Calculated properties

r²SCAN+rVV10 gives MoO2Cl2 adsorbed on a full inhibitor layer of bis(dimethylamino)dimethylsilane (bound by SiMe2(NMe2)2 + H* → SiC4H12N* + C2H7N; 1.8 per nm²) on amorphous Al2O3 with 7.2 OH per nm² (1.11 nm² cell) (remark: not checked against measurements; includes a rearrangement of the surface; one patch of a glass that a learned potential made; the slab has a lower form) a non-dissociative adsorption energy (negative if bound) of -1.50 eV. r²SCAN-D4//ωB97X-D3(BJ) gives the gas-phase ion-pair formation e⁻ + GaMe(NHtBu) → Ga(NHtBu)⁺ + CH3⁻ + e⁻ (remark: not checked against measurements) a 0 K thermochemical threshold energy of 8.83 eV. PBEsol ΔSCF on r²SCAN+rVV10 geometries gives a Zr atom (in C12H33N4Zr; bonded to 4 N, and to O of the surface) of reacted Zr(NEtMe)4 (turned into C12H33N4Zr (with H from the slab, on O)) on α-quartz SiO2(0001) with a geminal silanol surface concentration of 9.7 × 10¹⁴ cm⁻² (surface coverage 0.70 nm⁻²) (remark: its lab check passed, but had no case like this; its calibration, in a metal, may not carry over; other products may be lower; less sure for a transition metal in a compound) a BE(Zr 3d5/2) relative to E_vac of the surface prior to adsorption (single-line experimental calibration) of 185.36 eV. PBEsol predicts that P42/nmc tetragonal HfO2 containing 6.25% aluminum and 6.25% niobium on the metal sites (lattice-matched to the polar phase's (001) plane under 0% biaxial strain, own minimum-energy orientation, cation disorder from a single Hf28Al2Nb2O64 SQS) (remark: not checked against measurements; the tetragonal cell is distorted, and is tetragonal only on average) has a shortest pseudocubic lattice parameter of 4.980 Å, a pseudocubic lattice parameter bpc, with apc ≤ bpc ≤ cpc of 5.085 Å and a longest pseudocubic lattice constant of 5.230 Å. PBEsol on HSE06 geometries gives an In monovacancy neighboring In-site W in IGZO (InGaZnO4) (space group P2/m) (Ga and Zn ordered in rows, charge +2, spin 1, on the In site with 6 O at a mean 2.19 Å and the In site with 6 O at a mean 2.19 Å, about C2 symmetry, nucleus: In with 6 O at 2.11 to 2.22 Å, 2.22 Å from the atom with the most spin, mean of 2 alike) a ¹¹⁵In nuclear quadrupole coupling constant of 148 MHz and a N↑ − N↓ in the atom's Voronoi cell of -0.004 electrons. PBEsol ΔSCF on r²SCAN+rVV10 geometries gives a surface Ga atom (bonded to 3 N, and to N of the adsorbate; 0.1 Å below the adsorbate-free surface's top heavy atom) beside intact adsorbed aniline on clean GaN(10-10) (surface coverage 1.01 nm⁻²) (remark: its lab check passed, but had no case like this) a Ga 2p3/2 binding energy shift relative to the substrate peak of 0.30 eV. ωB97X-D3(BJ) predicts that gaseous Mo(OAc)3 (name: tris(acetato)molybdenum) has a vibrational zero-point energy of 4.247 eV. rev-vdW-DF2 predicts that dissociation of adsorbed CH3CH2CH2C into CH3CH2CHC* and H* on Si-terminated t-WSi2(112) (tetragonal) (remark: this method missed its lab check) has an activation barrier relative to the adsorbed reactant of 1.10 eV. transition-state theory on RPBE with r²SCAN+rVV10's prefactor predicts that a single Ru adatom on the Mo(110) surface whose outermost layer is one-quarter Pt (remark: not checked against measurements; the added element's arrangement is assumed; the prefactor is assumed, and may be tenfold off) has an exchange rate per path with a surface atom at 25 °C of 0.021 s⁻¹, an exchange rate per path with a surface atom at 100 °C of 13 s⁻¹, an exchange rate per path with a surface atom at 250 °C of 19000 s⁻¹ and an exchange rate per path with a surface atom at 400 °C of 1.1e+06 s⁻¹. RPBE//rev-vdW-DF2 gives AlF(ad) + H(ad) → Al(ad) + HF(ad) on Al/Ir-terminated IrAl(110) (remark: no saddle was found on the path; the top lies below the separated reactants or products) a forward barrier on the proposed reaction coordinate, measured from the reactants adsorbed apart from each other of 2.50 eV. r²SCAN+rVV10 gives polar orthorhombic (Pca21) HfO2 with Mg on 6.25% of the cation sites and compensating vacancies on 3.12% of the O sites ((111)-oriented film at +2% biaxial strain, single Hf30Mg2O62 special quasirandom structure) (remark: not checked against measurements) a cell parameter a of 5.252 Å, a cell length b of 5.066 Å and a c-axis lattice parameter of 5.073 Å. HSE06 on r²SCAN+rVV10 geometries predicts that HfO2:V,N (Pbcn, V cation fraction 3.12%, N anion fraction 1.56%) (zero external stress, random alloy modelled by one Hf31VO63N SQS) (remark: not checked against measurements) has a highest occupied electronic level measured from that of the polar Pca2_1 structure, with energies lined up at the anions of -0.19 eV and a lowest unoccupied level relative to that of the polar Pca21 phase, aligned at the anions of 0.09 eV.